Simulation summary

interstitial H near the Si(001)/Si3N4 interface, 2.1 Å into the Si from interface 1, bonded to 1 Si at charge +1, bonded to 1 Si at charge -1, Fermi level at the VBM of Si, against H2 molecules | HISS (remark: one site in one model; not checked against measurements) | ΔEf, charge state 0 0.62 eV | ΔEf, charge state -1 2.24 eV
SnF4 (001), reaction Sn(acac)4* → Sn vacancy + Sn(acac)4(g) at a top Sn atom (originally bonded to 6 F), 1.65 nm² cell | r2SCAN+rVV10 (remark: not checked against measurements; a state is an ion pair, not a neutral adsorbed molecule; a state may be metastable; crowded by its periodic images) | energy cost of releasing the etch product from the surface into the gas phase 4.37 eV
LuSi (lutetium silicide) in Cmcm | DFT-r2SCAN (remark: not checked against measurements) | contribution of open sheets to the total Fermi surface area 100 %
decomposition of adsorbed SiI3 to adsorbed SiI2 and adsorbed I on silicon-terminated TiSi(210) (indexed with b < c < a) | optB88-vdW//rev-vdW-DF2 (remark: the same calculation in rev-vdW-DF2 missed its lab check; an adsorbate has partly split; further bonds break past the saddle) | activation energy from the adsorbed reactant 0.05 eV